Simulation summary

With r²SCAN+rVV10, we obtain for a free-standing (100) slab of antipolar orthorhombic (Pbca) HfO2 with 6 cation layers (indexed on a 10.0 × 5.2 × 5.0 Å cell, at +3% biaxial strain, bare) (remark: this method missed its lab check; it may have no barrier to the lower form; only metastable) a (d_1,2 − d_bulk)/d_bulk for cation planes numbered from the surface (mean over both sides of the slab) of -2.4 %, a (d_2,3 − d_bulk)/d_bulk for cation planes numbered from the surface (mean over both sides of the slab) of 0.1 % and a (d_3,4 − d_bulk)/d_bulk for cation planes numbered from the surface (mean over both sides of the slab) of -0.3 %.